a-SiO2 with a surface OH coverage of 4.1 per nm², reaction O-H* + MoCl5 → O-MoCl4* + HCl at a full inhibitor layer of (tert-butyl)(dimethylamino)dimethylsilane (bound by SiMe2(tBu)(NMe2) + H* → SiC6H15* + C2H7N; 2.1 per nm²), 10 Pa gas pressure, 1.45 nm² cell
functional: transition-state theory on HSE06-D3(BJ)//r²SCAN+rVV10
remark: not checked against measurements; one patch of a glass that a learned potential made; the slab has a lower form; with estimated vibrations
log₁₀ of the net reaction rate per surface site (s⁻¹) at 250 °C, side reactions ignored: -7.0
log₁₀ of the net reaction rate per surface site (s⁻¹) at 400 °C, side reactions ignored: -5.8
log₁₀ of the net reaction rate per surface site (s⁻¹) at 550 °C, side reactions ignored: -4.9